First-principles data

[DFT-PBEsol] LiHfPtTl (F-43m): electron effective mass = 1.30 electron masses